First-principles data

## CaMgRh2N2 (P4/mmm, tetragonal)
AM05 results
remark: doubtful: it includes the strain energy of another functional's geometry
energy of formation: -0.37 eV per atom

## Li4Ag4Se3S (Cm)
vdW-DF-C09 results
energy of formation: -0.66 eV per atom

## MgAgSb (F-43m, cubic)
WC results
remark: doubtful: it includes the strain energy of another functional's geometry
energy of formation: -0.26 eV per atom

## BaLaRh2Ge2 (P4mm, tetragonal)
HSE06 results
remark: doubtful: it relaxed to a cell whose proportions differ from the given one's by over 8%
energy of formation: -0.89 eV per atom